Simulation summary

Q: What does HISS give for Ca2ZnHgAs2 (space group Cm)?
A: The cell volume per atom is 24.3 Å³/atom.

Task: estimate the DFT (PBEsol) result for V<sub>8</sub>Ir (space group I4/mmm).
Answer: lowest zone-center optical phonon frequency (negative if imaginary) 131.9 1/cm

Task: estimate the r2SCAN+SOC result for rock salt manganese selenide (remark: not the ground state).
Answer: near-Fermi-level density of states (DOS, window half-width ≈ 0.2 eV) 0.088 states/eV per atom, maximum atom-resolved spin moment 4.514 Bohr magnetons and maximum absolute site-resolved orbital moment m<sub>orb</sub> 0.005 Bohr magnetons

Q: What does MACE-MPA-0 (machine-learned potential) give for Y2CuAgC (space group P4/mmm)?
A: The formation energy from the elements is -0.20 eV atom⁻¹.

Q: What does DFT (PBEsol) give for YInOSe<sub>2</sub> (space group P4/nmm)?
A: The lowest zone-center optical phonon frequency (negative if imaginary) is 25.23 1/cm.

Q: What does HSE06 hybrid DFT give for KRbAg<sub>2</sub>O<sub>4</sub> (space group Amm2) (at 2.5 gigapascals)?
A: The theoretical energy band gap is 2.45 eV.

Q: What does DFT (PBEsol) give for BaCa5Sr3Mg3 (space group Cmm2)?
A: The compression modulus is 17 GPa.

Q: What does HSE06 hybrid DFT give for HfPdCuSi2 (space group I-4m2)?
A: The cell volume per atom is 14.9 Å³/atom.